Simulation summary

We ran HSE06 (partly with r²SCAN force constants) + T-matrix and Boltzmann transport on Cu on Ga's site in zinc-blende GaAs (F-43m) (charge -2, no free-carrier scattering, 1e20 defects/cm³) (remark: the same calculation in r2SCAN missed its lab check on dopants that give free carriers; the defect's scattering is probably a little low; the change in the bonds probably reaches beyond the atoms calculated) and found that its κ<sub>L</sub> reduction at 300 K is 23 % and its increase in thermal resistivity at 300 K is 6.3 m K/kW.